Simulation summary

crystal; symmetry; method; formation enthalpy [eV per atom]
orthorhombic KNdCdTe₃; Cmcm, #63; HSE06+D3; -1.24